Simulation summary

Crystal; Symmetry; Case; Functional; Remark; Result
CrCS; Pmn21, orthorhombic; +1.6% biaxial strain parallel to (001), zero out-of-plane strain; MACE-MPA-0 (machine-learned potential); doubtful: it relaxed to a cell whose proportions differ from the given one's by over 8%; "energy relative to the unstrained cell 2.588 meV/atom; mean in-plane stress, positive in tension 1.956 GPa"
Co2GeSi; P21; -0.5% uniaxial strain along [001]; PET-OMat-S (machine-learned potential); -; "energy relative to the unstrained cell 0.195 meV/atom; uniaxial stress, positive in tension -1.111 GPa"